First-principles data

| crystal | system | functional | remark | initial-state Ga 1s core-level binding energy shift relative to the Ga average in the defect-free film [eV] | defect-induced initial-state shift in the Ga 1s binding energy of the same atom [eV] |
|---|---|---|---|---|---|
| amorphous Ga-Zn mixed oxide with a molar Ga-to-Zn ratio of 5:1 | Ga atom (bonded to 4 O; 2.33 Å from the defect) at interstitial H (charge -1; as a hydroxyl; nearest metals Ga at 2.3 Å, Ga at 2.4 Å, Ga at 2.4 Å, Zn at 2.7 Å and Ga at 3.1 Å) | r²SCAN | not checked against measurements; a learned potential made the glass; metals trap two of the electrons; includes a lasting rearrangement of the glass; without the cell's charged background, about 0.2 eV higher per unit of positive charge; with the core hole its sign may differ | 0.26 | 0.30 |